Q: What does DFT-PBEsol give for MnIr₇ (space group I4/mmm)?
A: The calculated band gap is 0.0 eV.

Q: What does HSE06+D3(BJ) give for GaSb2Se (space group R3m) (+3.6% shear strain between [0001] and [11-20])?
A: The calculated band gap is 0.0 eV.

Task: estimate the DFT-r2SCAN result for CuMnO2 (space group P-1).
Answer: calculated band gap 0.9 eV

Q: What does DFT (LDA) give for GaAl5P6 (space group P31m) (+1% uniaxial strain along [11-20], other dimensions held)?
A: The calculated band gap is 1.6 eV.

Q: What does DD-PBE0 give for C₅FeO₅ (space group C2/c) (at 1.5 GPa)?
A: The calculated band gap is 6.5 eV.

Task: estimate the HLE17 result for TiNb4C4 (space group I4/m) (+2% uniaxial strain along [110]).
Answer: calculated band gap 0.0 eV

Q: What does HSE06+D3 give for B₂ClBr₅ (space group Pm) (at 1 GPa)?
A: The calculated band gap is 4.9 eV.

Task: estimate the DFT-r2SCAN result for BaFePtO₆ (space group P3̄1c).
Answer: calculated band gap 0.0 eV